GGA-PBEsol gives Mo$_\text{Co}$ in Co in #225 a local moment on the solute of -0.5 μB and a change in the total moment from the defect of -6.3 μB.
RPBE gives Mn$_\text{Ag}$ in fcc Ag a local moment on the solute of 4.3 μB and a change in the total moment from the defect of 4.4 μB.
RPBE gives Mn on Fe's site in bcc Fe in Im-3m a local moment on the solute of -2.3 μB and a change in the total moment from the defect of -2.2 μB.
r²SCAN gives Co$_\text{Nb}$ in bcc Nb a local moment on the solute of 1.4 μB and a change in the total moment from the defect of 0.3 μB.
r²SCAN gives the Cr$_\text{Ni}$–V$_\text{Ni}$ complex in B31 NiSi (at the energy minimum of the migration path) (remark: not checked against measurements) a local moment on the solute of 1.9 μB and a change in the total moment from the defect of 2.1 μB.
r²SCAN predicts that the Ti$_\text{Au}$–V$_\text{Au}$ complex in face-centered cubic Au (at the energy minimum of the migration path) has a local moment on the solute of 0.9 μB and a change in the total moment from the defect of 1.6 μB.
GGA-PBEsol predicts that Mn$_\text{W}$ in bcc W (remark: a doubtful electronic state) has a local moment on the solute of 2.0 μB and a change in the total moment from the defect of 2.2 μB.
RPBE gives Ni on Rh's site next to a vacancy of Rh in Rh in Fm-3m (in the lowest form on its migration path) a local moment on the solute of 0.0 μB and a change in the total moment from the defect of 0.0 μB.
RPBE predicts that the O$_\text{N}$–V$_\text{N}$ complex in theta-TaN in #187 (at the energy minimum of the migration path) (remark: not checked against measurements) has a local moment on the solute of 0.0 μB and a change in the total moment from the defect of 1.2 μB.
RPBE predicts that Sn$_\text{Ni}$ in Ni in #225 has a local moment on the solute of -0.1 μB and a change in the total moment from the defect of -2.7 μB.